Calculated properties

RuRhPtNi (Pmmm, #47) | PBE | formation energy per atom: 0.08 eV atom⁻¹
PdNi3Sn4 (Pm, #6) | PBEsol | formation energy per atom: -0.33 eV atom⁻¹
La4Se3S (Pm-3m, #221) | r2SCAN | formation energy per atom: -2.30 eV atom⁻¹
La2YScO6 (Pm, #6) | SevenNet-l3i5 (machine-learned potential) | formation energy per atom: -3.43 eV atom⁻¹